Computed values

At the HSE level, the (001) facet of CsClF2 (space group Pnnm) (slab thickness = 9.7 Å) shows an EA of 1.7 eV.

According to HISS, the (11-20) facet of C40 TiSi2 (space group P6222) (slab thickness = 3.9 Å) has a work function φ of 3.7 eV. Experimentally, TiSi2 (Fddd) has a work function of 4 eV.

At the r2SCAN+SOC level, the (010) facet of KSnH (space group P21/m) (slab thickness = 11.4 Å) (remark: doubtful: it includes the strain energy of another functional's geometry) shows a specific surface energy of 0.4 J m-2.

At the GGA-PBEsol level, the (110) facet of Co2PdAl3 (space group P4/mmm) (slab thickness = 5.9 Å) shows a specific surface energy of 2.2 J m-2.

At the PET-OMat-S (machine-learned potential) level, Mo on the vanadium site in V3S4 (space group P63/m) (1 out of 12) shows a ΔE_sub of 0.7 eV.

According to HSE, Si substituting for Sb (3-fold site) in BaSb3 (space group C2/m) (1 in 24) has an average DOS within approximately ±0.4 eV of the Fermi level of 0.115 states/eV per atom.

According to HSE, HfGeO4 (space group P21212) has a computed VBM–CBM gap of 5.0 eV.

At the r²SCAN level, V substituting for Hg (site 5 of 7) in Hg7Se2Te5 (space group P1) (1 in 14) shows a ΔE_sub of -0.4 eV.